First-principles data

DFT-LDA predicts that bct tin (I4/mmm) (-2.4% biaxial strain in the (110) plane) (remark: doubtful) has a strain energy Es of 7.130 meV atom⁻¹.